DFT results

rev-vdW-DF2 run on Br2/t-MoSi2(112) (Si-terminated) finished: ΔE_ZPE,ads = 0.01 eV, q_ads (Bader) = -0.74 e, change in work function due to adsorption of one adsorbate per 1.24 nm² = 1.29 eV, highest harmonic vibrational frequency of the adsorbate = 179 cm^-1
rev-vdW-DF2 run on PtO2 on Pt(111) finished: ΔE_ZPE,ads = 0.04 eV, q_ads (Bader) = -0.66 e, change in work function due to adsorption of one adsorbate per 1.29 nm² = 0.00 eV, highest harmonic vibrational frequency of the adsorbate = 622 cm^-1
rev-vdW-DF2 run on SiHCl3 adsorbed on Mo(321) (remark: some starts fell apart, so it may be short-lived) finished: ΔE_ZPE,ads = -0.02 eV, q_ads (Bader) = -0.19 e, change in work function due to adsorption of one adsorbate per 1.11 nm² = -0.35 eV, highest harmonic vibrational frequency of the adsorbate = 1987 cm^-1
rev-vdW-DF2 run on H2O adsorbate on a Sc/Si-terminated ScSi(010) slab (bulk axes c < a < b) finished: ΔE_ZPE,ads = 0.06 eV, q_ads (Bader) = -0.09 e, change in work function due to adsorption of one adsorbate per 1.16 nm² = -0.08 eV, highest harmonic vibrational frequency of the adsorbate = 3532 cm^-1
rev-vdW-DF2 run on adsorbed CH2NH on Si–Ti-terminated C54-TiSi2(131) (lattice constants ordered a < b < c) finished: ΔE_ZPE,ads = 0.09 eV, q_ads (Bader) = -1.36 e, change in work function due to adsorption of one adsorbate per 1.11 nm² = -0.40 eV, highest harmonic vibrational frequency of the adsorbate = 3343 cm^-1
rev-vdW-DF2 run on Ru(PhEt)(chd) adsorbed on Ru(10-15), PhEt: ethylbenzene, chd: 1,3-cyclohexadiene (remark: a bond is so stretched that an adsorbate may be little more than its pieces; some starts fell apart, so it may be short-lived) finished: ΔE_ZPE,ads = -0.17 eV, q_ads (Bader) = -0.68 e, change in work function due to adsorption of one adsorbate per 1.69 nm² = -0.96 eV, highest harmonic vibrational frequency of the adsorbate = 3092 cm^-1
rev-vdW-DF2 run on SiHF3 adsorbate on NiSi2(111), Si-terminated finished: ΔE_ZPE,ads = 0.02 eV, q_ads (Bader) = -0.05 e, change in work function due to adsorption of one adsorbate per 1.15 nm² = 0.16 eV, highest harmonic vibrational frequency of the adsorbate = 2285 cm^-1
rev-vdW-DF2 run on AlH2(N(CH3)2) adsorbed on Al-terminated θ-CuAl2(001) (remark: some starts fell apart, so it may be short-lived) finished: ΔE_ZPE,ads = 0.05 eV, change in work function due to adsorption of one adsorbate per 1.46 nm² = -0.22 eV, highest harmonic vibrational frequency of the adsorbate = 3000 cm^-1
rev-vdW-DF2 run on HN(CH3)2 adsorbed on the Al-terminated (110) surface of γ-TiAl finished: ΔE_ZPE,ads = 0.07 eV, q_ads (Bader) = -0.10 e, change in work function due to adsorption of one adsorbate per 1.37 nm² = -0.76 eV, highest harmonic vibrational frequency of the adsorbate = 3290 cm^-1
rev-vdW-DF2 run on AlClF2 on Al/Co-terminated CoAl(110) finished: ΔE_ZPE,ads = 0.01 eV, q_ads (Bader) = -0.25 e, change in work function due to adsorption of one adsorbate per 0.91 nm² = 0.79 eV, highest harmonic vibrational frequency of the adsorbate = 812 cm^-1
rev-vdW-DF2 run on H2O on Al/Ir-terminated IrAl(110) finished: ΔE_ZPE,ads = 0.08 eV, q_ads (Bader) = -0.08 e, change in work function due to adsorption of one adsorbate per 1.02 nm² = -0.63 eV, highest harmonic vibrational frequency of the adsorbate = 3593 cm^-1